DFT results

r2SCAN predicts that monoclinic K3BiF7 in Cm, monoclinic (remark: has imaginary modes) has a lowest phonon frequency ω_min (imaginary shown as negative) of -25 cm^-1.
r2SCAN predicts that beta-Rb2CO3 in Pnma (remark: has imaginary modes) has a lowest phonon frequency ω_min (imaginary shown as negative) of -25 cm^-1, a maximum phonon wavenumber of 1498 cm^-1 and a zone-center wavenumber ν_LO of the highest longitudinal mode of 1498 cm^-1.